MoTiSr2O6 (space group I4/m); PBE; density of states within about 0.2 eV of the Fermi energy 0.338 states/eV per atom; spin polarisation near the Fermi level 10.77 %
MoZrN2 (space group P-3m1); PET-OMat-S (machine-learned potential) (remark: without LO-TO splitting); maximum zone-center phonon frequency (no LO-TO splitting) 530 cm-1